## elemental silicon, Zn–Zn defect pair (Zn_Si–Zn_Si), charge 0, spin 1, about D3d symmetry, nucleus: Si with 3 Si at 2.34 to 2.36 Å and 1 Zn at 2.38 Å, with the most spin, mean of 6 alike
r2SCAN on HSE06 geometries results
remark: the ground state is unsure; probably depends on the cell's size
net spin on the atom (in its Voronoi cell): 0.101 electrons

## monoclinic zirconium(IV) oxide, Fe at the Zr position (Fe_Zr), charge +1, spin 5/2, about C1 symmetry, nucleus: Fe with 6 O at 1.80 to 2.22 Å, part of the defect and with the most spin
r2SCAN on HSE06 geometries results
net spin on the atom (in its Voronoi cell): 3.466 electrons

## 4H-carborundum (P6₃mc, No. 186), B–F defect pair (B_C–F_C), 4H polytype, charge +1, spin 1/2, on the quasi-cubic site of C and the quasi-cubic site of C, about C1 symmetry, nucleus: F with 2 Si at 1.84 to 1.86 Å, part of the defect, 2.54 Å from the atom with the most spin
PBEsol on HSE06 geometries results
remark: this charge is never the stable one
net spin on the atom (in its Voronoi cell): 0.106 electrons

## β-trisilicon tetranitride, interstitial Au atom (Auᵢ), charge -2, spin 1/2, about Cs symmetry, nucleus: Si with 4 N at 1.69 to 1.75 Å, 3.17 Å from the atom with the most spin, mean of 2 alike
hybrid DFT (HSE06) results
remark: this charge is never the stable one
net spin on the atom (in its Voronoi cell): 0.014 electrons
net s spin on the atom (in its PAW sphere): 0.006 electrons
net p spin on the atom (in its PAW sphere): 0.007 electrons
net d spin on the atom (in its PAW sphere): 0.001 electrons

## monoclinic HfO2 (P21/c), Na on Hf's site, charge -2, spin 1/2, about C1 symmetry, nucleus: Hf with 7 O at 2.05 to 2.23 Å, 3.16 Å from the atom with the most spin
DD-PBE0 on HSE06 geometries results
remark: this charge is never the stable one
net spin on the atom (in its Voronoi cell): -0.003 electrons

## quartz (silicon(IV) oxide) (P3₂21, No. 154), O–O defect pair (Oᵢ–Oᵢ), charge -1, spin 1/2, about C1 symmetry, nucleus: Si with 5 O at 1.63 to 1.97 Å, 2.72 Å from the atom with the most spin
DD-PBE0 on HSE06 geometries results
net spin on the atom (in its Voronoi cell): -0.001 electrons